Simulation summary

r2SCAN with HSE06's shift run on non-crystalline Ge₄₁Te₂₇Se₃₂ (remark: a learned potential made the glass; this method failed a lab check: Tauc gap, between like materials) finished: computed optical band gap (Tauc) = 0.610 eV
r2SCAN with HSE06's shift run on amorphous Ge32Te53Se15 (remark: a learned potential made the glass; this method failed a lab check: Tauc gap, between like materials) finished: computed optical band gap (Tauc) = 0.615 eV